DFT results

| compound | space group | functional | remark | formation energy from the elements [eV/atom] |
|---|---|---|---|---|
| HfZrMoPt | P4mm | PBEsol | - | -0.61 |
| Mo4CuGa | I422 | HSE06 | doubtful: it includes the strain energy of another functional's geometry | 0.25 |
| HfTi3Ga4Sb4 | I4mm | r2SCAN+rVV10 | - | -0.37 |
| Ca2CdO3 | Immm | SCAN+rVV10 | - | -2.67 |